First-principles data

Compound & Symmetry & System & Theory & Conduction band minimum below the vacuum level [eV] \\
\hline
BaAgSF & P4/nmm & (100) surface, 16.8 Å film & HISS & 1.99 \\
(010) MgCdHgTe$_3$ surface & Cm, no. 8 & 4.6 Å film & HSEsol & 3.29 \\